Calculated properties

crystal  system  functional  remark  result
β-Si3N4(0001) (OH: 6.0 nm⁻², NH: 6.0 nm⁻²)  etch step (*N)2Si(OH)2 + H2O(g) → (*N)Si(OH)3 + *NH (H2O breaking the Si-N back bond; once the site has reacted with 1 H2O; the site also has a dative bond to *NH2), 1.50 nm² supercell  transition-state theory on HSE06-D3(BJ)//r²SCAN+rVV10 with a CCSD(T) cluster correction  r2SCAN+rVV10 missed its lab check on barriers; a higher saddle may lie on the way; includes the relief of any strain from the step before; the surface is metastable, as it has a lower form  base-10 logarithm of the reaction rate in s⁻¹ per unoccupied site, starting from the gaseous reactant at 1 Torr and 25 °C -9.9; base-10 logarithm of the reaction rate in s⁻¹ per unoccupied site, starting from the gaseous reactant at 1 Torr and 250 °C -4.9; base-10 logarithm of the reaction rate in s⁻¹ per unoccupied site, starting from the gaseous reactant at 1 Torr and 600 °C -2.2; log10 of the rate constant in s⁻¹ for reaction from the adsorbed state at 25 °C -9.5; log10 of the rate constant in s⁻¹ for reaction from the adsorbed state at 250 °C -0.1; log10 of the rate constant in s⁻¹ for reaction from the adsorbed state at 600 °C 4.9
α-cristobalite SiO2(101) with a single-silanol surface concentration of 4.9 × 10¹⁴ cm⁻²  reaction O-GaMe2* + N2O → O-GaMe(OMe)* + N2 (oxidant's insertion; following O-H* + GaMe3 → O-GaMe2* + CH4; the grafted Ga is bonded to one O and one OH of the surface), 1.63 nm² surface cell  transition-state theory on HSE06-D3(BJ)//r²SCAN+rVV10 with a CCSD(T) cluster correction  not checked against measurements  base-10 logarithm of the forward reaction rate (s⁻¹ per vacant site) for the gaseous reactant at 1 Torr and 100 °C -21.9; base-10 logarithm of the forward reaction rate (s⁻¹ per vacant site) for the gaseous reactant at 1 Torr and 200 °C -16.6; base-10 logarithm of the forward reaction rate (s⁻¹ per vacant site) for the gaseous reactant at 1 Torr and 300 °C -13.2; base-10 logarithm of the forward reaction rate (s⁻¹ per vacant site) for the gaseous reactant at 1 Torr and 400 °C -10.7; log10 of the rate constant (s⁻¹) for reaction from the adsorbed state at 100 °C -15.2; log10 of the rate constant (s⁻¹) for reaction from the adsorbed state at 200 °C -9.4
H-Ge(111) surface with each top Ge atom singly terminated  etch step (*Ge)GeH2Cl + H2O(g) → *GeH + GeH2Cl(OH)(g) (H2O breaking the last Ge-Ge back bond), 1.25 nm² supercell  transition-state theory on RPBE//r²SCAN+rVV10  r2SCAN+rVV10 missed its lab check on barriers  base-10 logarithm of the reaction rate in s⁻¹ per unoccupied site, starting from the gaseous reactant at 1 Torr and 25 °C -24.8; base-10 logarithm of the reaction rate in s⁻¹ per unoccupied site, starting from the gaseous reactant at 1 Torr and 250 °C -13.3; base-10 logarithm of the reaction rate in s⁻¹ per unoccupied site, starting from the gaseous reactant at 1 Torr and 600 °C -7.2
Si(111)-(2×2) in the adatom/rest-atom reconstruction, adsorbate-free  etch step CH3F(g) → CH3 (on 1 Si) + F (on 1 Si) (CH3F breaking its C-F bond), surface unit cell of 1.54 nm²  transition-state theory on r²SCAN+rVV10  not checked against measurements  log10 of the rate per vacant site in s⁻¹ for barrier crossing from the gas phase, 1 Torr and 25 °C -3.8; log10 of the rate per vacant site in s⁻¹ for barrier crossing from the gas phase, 1 Torr and 250 °C -1.4; log10 of the rate per vacant site in s⁻¹ for barrier crossing from the gas phase, 1 Torr and 600 °C 0.1; log10 of the rate constant (s⁻¹) from the adsorbed state at 25 °C 1.4; log10 of the rate constant (s⁻¹) from the adsorbed state at 250 °C 5.4; log10 of the rate constant (s⁻¹) from the adsorbed state at 600 °C 7.6
amorphous Al2O3 with 7.2×10¹⁴ F atoms/cm²  ligand transfer F* + Zn(C2H5)2 → C2H5* + ZnF(C2H5), which hands C2H5 to a top Al atom (originally bonded to 2 O and 2 F), surface unit cell of 1.11 nm²  transition-state theory on r²SCAN+rVV10  this method missed its lab check on barriers; one patch of a glass that a learned potential made; the products lie above the transition state; the surface is metastable, as it has a lower form  log10 of the rate per vacant site in s⁻¹ for barrier crossing from the gas phase, 1 Torr and 150 °C 2.9; log10 of the rate per vacant site in s⁻¹ for barrier crossing from the gas phase, 1 Torr and 250 °C 2.3; log10 of the rate per vacant site in s⁻¹ for barrier crossing from the gas phase, 1 Torr and 350 °C 1.9; log10 of the rate constant (s⁻¹) from the adsorbed state at 150 °C 6.5; log10 of the rate constant (s⁻¹) from the adsorbed state at 250 °C 7.6; log10 of the rate constant (s⁻¹) from the adsorbed state at 350 °C 8.4
hydroxylated monoclinic ZrO2(-111), with 4.5 bridging OH per nm²  reaction O-Zr(OtBu)3* + H2O → O-Zr(OH)(OtBu)2* + tBuOH (co-reactant's ligand exchange; following O-H* + Zr(OtBu)4 → O-Zr(OtBu)3* + tBuOH; the grafted Zr is bonded to two O of the surface), 1.33 nm² cell  transition-state theory on RPBE//r²SCAN+rVV10  r2SCAN+rVV10 missed its lab check on barriers; a higher saddle may lie on the way; the barrier may be largely the molecule's release from another site  base-10 logarithm of the forward reaction rate (s⁻¹ per vacant site) for the gaseous reactant at 1 Torr and 200 °C -1.5; base-10 logarithm of the forward reaction rate (s⁻¹ per vacant site) for the gaseous reactant at 1 Torr and 300 °C -1.0; base-10 logarithm of the forward reaction rate (s⁻¹ per vacant site) for the gaseous reactant at 1 Torr and 400 °C -0.5; log10 of the rate constant (s⁻¹) for reaction from the adsorbed state at 100 °C 3.4; log10 of the rate constant (s⁻¹) for reaction from the adsorbed state at 200 °C 5.4; log10 of the rate constant (s⁻¹) for reaction from the adsorbed state at 300 °C 6.7
clean InP(110) surface  reaction AsH3(g) → AsH2* + H* (dissociative adsorption; AsH2 goes to the In atom and H to the P atom) at two top atoms that face each other across a trough (bare In and bare P), 1.47 nm² surface cell  transition-state theory on RPBE//r²SCAN+rVV10  r2SCAN+rVV10 missed its lab check on barriers  base-10 logarithm of the forward reaction rate (s⁻¹ per vacant site) for the gaseous reactant at 1 Torr and 400 °C 0.8; base-10 logarithm of the forward reaction rate (s⁻¹ per vacant site) for the gaseous reactant at 1 Torr and 550 °C 1.2; base-10 logarithm of the forward reaction rate (s⁻¹ per vacant site) for the gaseous reactant at 1 Torr and 700 °C 1.5
amorphous HfF4  ligand transfer F* + SiBr4 → Br* + SiFBr3, which hands Br to a top Hf atom (originally bonded to 6 F), 1.39 nm² cell  transition-state theory on rev-vdW-DF2//r²SCAN+rVV10  r2SCAN+rVV10 missed its lab check on barriers; one site of one small amorphous model  log10 of the rate per vacant site in s⁻¹ for barrier crossing from the gas phase, 1 Torr and 150 °C -4.7; log10 of the rate per vacant site in s⁻¹ for barrier crossing from the gas phase, 1 Torr and 250 °C -3.9; log10 of the rate per vacant site in s⁻¹ for barrier crossing from the gas phase, 1 Torr and 350 °C -3.4; log10 of the rate constant (s⁻¹) from the adsorbed state at 150 °C 3.8; log10 of the rate constant (s⁻¹) from the adsorbed state at 250 °C 5.3; log10 of the rate constant (s⁻¹) from the adsorbed state at 350 °C 6.4